DFT results

monoclinic CrNaO2 in C2/m was studied in r2SCAN, where its hole eff. mass (directional harmonic avg.) equals 2.538 m₀ and its highest spin magnetic moment among all atomic sites equals 2.841 Bohr magnetons.